Formula; Space group; Case; Method; Remark; min. optical phonon freq. at Γ (imag. as negative) [cm^-1]
orthorhombic HfRuNiSi₂; Cccm; -; SevenNet-l3i5 (machine-learned potential); -; 44.73
tetragonal TaRh₂Al; P4/mmm; -; BEEF-vdW; -; 127.5
hexagonal Ti₃GaN₂; P6₃/mmc; -; MACE-MPA-0 (machine-learned potential); -; 75.30
orthorhombic Zr₃GaN; Cmcm; -; PET-OMAD-S (machine-learned potential); -; 101.5
Fe4CoRh; F-43m; -; HSE; -; 59.38
YIn4; P21/m; -; r²SCAN; -; 20.86
orthorhombic TaCoPtAl₅; Pmm2; -; MACE-MPA-0 (machine-learned potential); -; 64.07
LaNiSn; P-62m; -; MACE-MPA-0 (machine-learned potential); -; 77.74
In4NPAs2; P-4m2; -; GFN1-xTB (tight binding); -; 15.99
orthorhombic TaGeW₂Si₂; Amm2; -; PET-OMAD-S (machine-learned potential); -; -36.68
monoclinic C₂H₈N₄O₃; P2₁/c; at p = 1.5 GPa; PET-OMat-S+D3(BJ) (machine-learned potential); -; 60.95
monoclinic Na₄IrS₄; C2/m; -; r²SCAN; not the ground state; 71.64
Lu4Co2Sn5; C2/m; -; GGA-PBEsol; -; 50.86
monoclinic C₂H₃N; P2₁/c; at p = 6 GPa; r²SCAN+D3(BJ); -; 100.2
hexagonal AgZrPd₂; P6₃/mmc; -; GGA-PBEsol; -; 43.68
tetragonal Ni₂CuSn; P4/mmm; -; PET-OMat-S (machine-learned potential); -; 128.3